Computed values

1. orthorhombic Sn2GeSi5 (Amm2, #38), neutral tin antisite on the germanium site, 32-atom supercell, elemental reference states: LDA (remark: doubtful: it includes the strain energy of another functional's geometry) formation energy 0.27 eV
2. monoclinic Na5AgF6 (P2/m, #10), neutral vacant sodium site (site 3 of 3), 24-atom supercell, elemental reference states: PBE formation energy 4.05 eV
3. 2H-WSe2 (P63/mmc), neutral F interstitial, under +2.4% of biaxial strain in the (0001) plane, 24-atom cell, Se-rich: PET-MAD-S 1.6+D3(BJ) (machine-learned potential) formation energy -0.97 eV
4. CdZnSSe (P3m1), neutral S vacancy, 36-atom cell, from the pure elements: PBE formation energy 2.74 eV